crystal  symmetry  system  method  specific surface energy [J m⁻²]
(110)-oriented K2BeS2 surface  Ibam  -  DFT-r2SCAN  0.28
(10-2)-oriented VTcSi4 surface  P2_1/m  -  DFT-r2SCAN  2.06
NdCo2Si2  I4/mmm  (116) surface, no spin  DFT-r2SCAN  1.83
Ca5Au2Tl4  Pbam  (111) surface  DFT-r2SCAN  0.77
(01-18)-oriented ScTi2N2 surface  R-3m  -  DFT-r2SCAN  1.91
(100)-oriented LiTa4B5 surface  Cmcm  -  DFT-r2SCAN  2.24
(0001)-oriented Na2NiPt2Si3 surface  P3m1  NSP calculation  r2SCAN+rVV10  0.27
(10-11)-oriented CoAl3 surface  P6_3/mmc  NSP calculation  DFT-r2SCAN  1.69